crystal, space group, theory, G [GPa], modulus of elasticity [GPa], Poisson's coefficient ν, calculated density [g/cm^3], B [GPa], A^U
AlCu2S3, Cc, DFT (r2SCAN), 30.1, 80.9, 0.34, 3.83, 86.5, 1.1
ZnIr2Rh5, I4/mmm, DFT (r2SCAN), 138, 354, 0.28, 14.5, 270, 0.25
Zn6Sr5Ba, Cmmm, DFT (r2SCAN), 17.9, 44.0, 0.23, 4.45, 27.0, 0.08
Mg14HfZr, Pm, DFT (r2SCAN), 25.9, 65.4, 0.27, 2.83, 46.6, 2.3